Simulation summary

r2SCAN run on CaPt2As2 (space group #129) finished: permittivity at 633 nm (ε1) = -6.1, permittivity at 633 nm (ε2) = 10
r2SCAN run on Mn6Si2B (space group #189) finished: permittivity at 633 nm (ε1) = 0.81, permittivity at 633 nm (ε2) = 20